First-principles data

Crystal & Case & Method & Remark & Electronic density of states D(E$_{F}$) in cation layer 7 [per eV per cation] & Electronic density of states D(E$_{F}$) in cation layer 8 [per eV per cation] \\
\hline
a shorted capacitor of wurtzite Al0.67Sc0.33N (0001) between Mo(110) electrodes & 8 cation planes thick, ordered alloy with zigzag chains of the rarer cation, bcc Mo strained to fit the film, abrupt single-domain model, with 1/3 N removed for each outermost cation at its top interface, polarized away from the top interface, planes counted from the interface that the polarization points away from & r2SCAN+rVV10 & not checked against measurements & 0.011 & 0.052 \\
a shorted capacitor of wurtzite ZnO (0001) between Mo(110) electrodes & 8 cation planes thick, bcc Mo strained to fit the film, single domain, planes counted from the interface that the polarization points away from & r2SCAN+rVV10 & not checked against measurements; an interface reacted & 0.013 & 0.067 \\
zero-bias MIM junction of FE ZrO$_{2}$(001) (Pca2_1) with W(110) on both sides & 8 cation planes thick, bcc W strained to fit the film, abrupt single-domain model, polarization counted from cubic fluorite, with 1/2 O removed for each outermost cation at its top interface, polarized away from the top interface, planes counted from the interface that the polarization points away from & r2SCAN+rVV10 & not checked against measurements & 0.0070 & 0.18 \\
a shorted capacitor of wurtzite Al0.67Sc0.33N (0001) between Pt(111) electrodes & 8 cation planes thick, ordered alloy with zigzag chains of the rarer cation, fcc Pt strained to fit the film, abrupt single-domain model, with Sc in place of all the outermost cations at its top interface, polarized away from the top interface, planes counted from the interface that the polarization points away from & r2SCAN+rVV10 & not checked against measurements & 0.0093 & 0.017 \\
hexagonal wurtzite Al$_{0.67}$Sc$_{0.33}$N(0001) slab between the Ti-terminated (111) surfaces of two TiN electrodes shorted together & 8 cation planes thick, ordered alloy with zigzag chains of the rarer cation, rock-salt TiN strained to fit the film, abrupt single-domain model, with 1/3 N removed and 1/3 O added for each outermost cation at its top interface, polarized away from the top interface, planes counted from the interface that the polarization points away from & r2SCAN+rVV10 & not checked against measurements; the electrode is strained by up to 5.6% & 0.0063 & 0.020 \\
short-circuited TiN(111)/Pca2_1-HfO$_{2}$(001)/TiN(111) heterostructure with each electrode terminated by its N plane & film: 8 cation layers, electrodes: rock-salt TiN strained to film, model: abrupt and single-domain, P reference: cubic fluorite, layer numbering: from the interface P points away from & r2SCAN+rVV10 & not checked against measurements; an electrode reconstructed & 0.00037 & 0.0052 \\
zero-bias MIM junction of FE Hf$_{0.5}$Zr$_{0.5}$O$_{2}$(001) (Pca2_1) with Mo(110) on both sides & 8 cation planes thick, ordered alloy, bcc Mo strained to fit the film, abrupt single-domain model, polarization counted from cubic fluorite, with Al in place of the metal of the electrode's first plane at its top interface, polarized toward the top interface, planes counted from the interface that the polarization points away from & r2SCAN+rVV10 & not checked against measurements & 0.024 & 0.18 \\